First-principles data

Mg8GaAl2 (space group Immm) by r2SCAN => D(E$_{F}$) 0.34 per eV per atom